Compound & Case & Theory & Remark & Vertical luminescence energy for conduction-band electron capture, initial defect charge 0 [eV] & Vertical optical transition energy for electron ionization at q = -1 [eV] \\
\hline
m-hafnium oxide & As$_{O}$, O site with Hf coordination number 3 and average bond distance 2.08 Å, supercell moment 1 μB for charge 0, 0 μB for charge -1 & r2SCAN meta-GGA & one charge is never the lowest (negative U); such energies were too low in their lab check & 0.95 & 2.71 \\